First-principles data

Q: What does HSE06 on r²SCAN geometries give for an O atom (bonded to 2 Ga and 1 Zn; 2.83 Å from the defect) at an O vacancy holding one H (charge +1; as H on metal; the missing O was bonded to 2 In and 1 Ga; nearest metals Ga at 1.7 Å, In at 2.0 Å, In at 2.4 Å, Ga at 3.3 Å and Zn at 3.8 Å) in low-density amorphous InGaZnO4 (4.75 g/cm³) (remark: such values missed their lab check; a learned potential made the glass; the sign means little, as η is near 1)?
A: The quadrupole coupling C_Q of ¹⁷O is -4.95 MHz.

Task: estimate the B2GP-PLYP-D3(BJ)//ωB97X-D3(BJ) result for the CI3 + H⁺ + 2e⁻ channel in the electron ionization of gas-phase CHI3 (remark: this method's mean absolute error is over its lab check's limit).
Answer: thermochemical threshold energy at 0 K 17.37 eV

Q: What does r²SCAN+rVV10 give for a C atom (bonded to F and 2 C, and to Ir of the surface; one of 2 alike) of intact adsorbed hexafluorobutadiene on bare Ir(111) surface (coverage 0.98 per nm²)?
A: The bond length C-F is 1.37 Å, the shortest bond length C-C is 1.51 Å, the longest bond length C-C is 1.53 Å, the bond length C-Ir (to the surface) is 2.11 Å and the height above the adsorbate-free surface's top heavy atom is 2.0 Å.

Task: estimate the r²SCAN+rVV10 result for the reaction AsH3(g) + Cl* → AsH2* + HCl(g) (exchange with a surface group; the two bonds swap partners) at a surface Ge atom on Cl-covered Ge(111) (1.25 nm² cell).
Answer: length of the new As-Ge bond in the product 2.44 Å